{"compound": "Ag7Pt", "space_group": "Fm-3m", "method": "LDA+SOC", "density of states within about 0.2 eV of the Fermi energy [states/eV per atom]": 0.244}
{"compound": "CdSnSe2", "space_group": "P4/mmm", "system": "on the lattice of CdHgSe2", "method": "r²SCAN", "density of states within about 0.2 eV of the Fermi energy [states/eV per atom]": 0.171, "average Fermi velocity [10⁵ m/s]": 7.730}
{"compound": "tetragonal Au5Ag", "space_group": "No. 123", "method": "optPBE-vdW", "density of states within about 0.2 eV of the Fermi energy [states/eV per atom]": 0.303}
{"compound": "PrAuSn", "space_group": "P63mc", "system": "on the lattice of PrAuGe", "method": "HSEsol", "density of states within about 0.2 eV of the Fermi energy [states/eV per atom]": 0.136, "near-EF spin polarization [%]": 60.69, "maximum site-projected spin moment [μ_B]": 1.994}
{"compound": "tetragonal NbRu2RhAl2", "space_group": "No. 99", "method": "GGA-PBEsol", "density of states within about 0.2 eV of the Fermi energy [states/eV per atom]": 0.496, "shear modulus (VRH average) [GPa]": 90.74, "Young's modulus (Voigt–Reuss–Hill average) [GPa]": 239.1, "elastic tensor component C11 [GPa]": 299.1, "elastic tensor component C12 [GPa]": 143.3, "elastic tensor component C13 [GPa]": 192.1}
{"compound": "tetragonal Lu2RuAgC", "space_group": "No. 123", "system": "keeping the La2RuAgC lattice", "method": "GGA-PBEsol", "density of states within about 0.2 eV of the Fermi energy [states/eV per atom]": 0.512, "unscreened plasma energy averaged over polarisation directions [eV]": 4.143, "unscreened plasma energy in the basal plane [eV]": 3.288, "bare c-axis plasma frequency ωp,c [eV]": 5.465, "orientationally averaged ρλ figure of merit [10⁻¹⁶ Ω m²]": 15.86, "in-plane ρ0 × λ (⊥ c) [10⁻¹⁶ Ω m²]": 22.46}
{"compound": "cubic TiCo3B", "space_group": "No. 221", "method": "r²SCAN", "remark": "doubtful: the average over energy may be far from the value at the Fermi level itself, and can even change the other way", "density of states within about 0.2 eV of the Fermi energy [states/eV per atom]": 0.316}
{"compound": "tetragonal V2Co", "space_group": "No. 140", "method": "r2SCAN-L", "density of states within about 0.2 eV of the Fermi energy [states/eV per atom]": 1.150}
{"compound": "tetragonal NbPtAl2", "space_group": "No. 123", "method": "optB88-vdW", "density of states within about 0.2 eV of the Fermi energy [states/eV per atom]": 0.440, "average Fermi velocity [10⁵ m/s]": 4.499}
{"compound": "LaPd2Ga3", "space_group": "P6/mmm", "method": "BLYP", "density of states within about 0.2 eV of the Fermi energy [states/eV per atom]": 0.449}
{"compound": "Ta3Nb5Pt2", "space_group": "Amm2", "system": "+1.2% shear strain between [010] and [100]", "method": "DFT-LDA", "density of states within about 0.2 eV of the Fermi energy [states/eV per atom]": 1.087}
{"compound": "orthorhombic Co5Si", "space_group": "No. 65", "method": "r²SCAN", "density of states within about 0.2 eV of the Fermi energy [states/eV per atom]": 0.622, "near-EF spin polarization [%]": -45.01, "maximum site-projected spin moment [μ_B]": 1.776}
{"compound": "tetragonal MgPtPd2", "space_group": "No. 123", "method": "SOGGA11", "density of states within about 0.2 eV of the Fermi energy [states/eV per atom]": 0.959, "shear modulus (VRH average) [GPa]": 53.34, "Young's modulus (Voigt–Reuss–Hill average) [GPa]": 142.4, "elastic tensor component C11 [GPa]": 188.3, "elastic tensor component C12 [GPa]": 114.3, "elastic tensor component C13 [GPa]": 124.4}
{"compound": "tetragonal ScTiPd2", "space_group": "No. 123", "method": "v2-sregTM", "density of states within about 0.2 eV of the Fermi energy [states/eV per atom]": 1.172, "average Fermi velocity [10⁵ m/s]": 3.234}
{"compound": "NiAu2", "space_group": "I4/mmm", "method": "HSEsol", "density of states within about 0.2 eV of the Fermi energy [states/eV per atom]": 0.342, "average Fermi velocity [10⁵ m/s]": 7.888}
{"compound": "tetragonal AgCuIn", "space_group": "No. 107", "system": "(100) plane strained biaxially by -3%", "method": "WC", "density of states within about 0.2 eV of the Fermi energy [states/eV per atom]": 0.258, "average Fermi velocity [10⁵ m/s]": 11.37, "elastic strain energy [meV/atom]": 1.081, "average of the two in-plane principal stresses (tension taken as positive) [GPa]": -0.529}
{"compound": "orthorhombic La2InTe", "space_group": "No. 63", "method": "GGA-PBEsol", "density of states within about 0.2 eV of the Fermi energy [states/eV per atom]": 0.772, "shear modulus (VRH average) [GPa]": 25.86, "Young's modulus (Voigt–Reuss–Hill average) [GPa]": 67.22, "polycrystalline Poisson's ratio ν (Hill average)": 0.300, "longitudinal sound speed in the polycrystalline material [km/s]": 3.676, "polycrystalline transverse sound velocity [km/s]": 1.966}
{"compound": "Ag2As", "space_group": "P4/nmm", "method": "rMS-RPBEl", "density of states within about 0.2 eV of the Fermi energy [states/eV per atom]": 0.402}
{"compound": "trigonal TlSiTe3", "space_group": "No. 162", "method": "rVV10", "density of states within about 0.2 eV of the Fermi energy [states/eV per atom]": 0.500, "shear modulus (VRH average) [GPa]": 9.04, "Young's modulus (Voigt–Reuss–Hill average) [GPa]": 24.54, "elastic tensor component C11 [GPa]": 48.28, "elastic tensor component C12 [GPa]": 23.21, "elastic tensor component C13 [GPa]": 18.91}
{"compound": "tetragonal PtPd2Cu", "space_group": "No. 123", "method": "HSE", "density of states within about 0.2 eV of the Fermi energy [states/eV per atom]": 0.673, "average Fermi velocity [10⁵ m/s]": 5.097, "shear modulus (VRH average) [GPa]": 54.30, "Young's modulus (Voigt–Reuss–Hill average) [GPa]": 148.6, "elastic tensor component C11 [GPa]": 235.8, "elastic tensor component C12 [GPa]": 144.4}
{"compound": "cubic ReO3", "system": "uniaxial strain ε = +0.5% along [111]", "method": "MS-B86bl", "density of states within about 0.2 eV of the Fermi energy [states/eV per atom]": 0.225, "average Fermi velocity [10⁵ m/s]": 8.604, "elastic strain energy [meV/atom]": 0.175, "tension-positive uniaxial stress [GPa]": 0.987}
{"compound": "tetragonal Co2NiAl3", "space_group": "No. 123", "method": "PBEsol+SOC", "density of states within about 0.2 eV of the Fermi energy [states/eV per atom]": 0.600}
{"compound": "hexagonal La2Pd2GeAs", "space_group": "No. 187", "method": "HSE", "density of states within about 0.2 eV of the Fermi energy [states/eV per atom]": 0.421}
{"compound": "tetragonal AlW3", "space_group": "No. 123", "method": "r²SCAN", "density of states within about 0.2 eV of the Fermi energy [states/eV per atom]": 0.740, "average Fermi velocity [10⁵ m/s]": 4.982}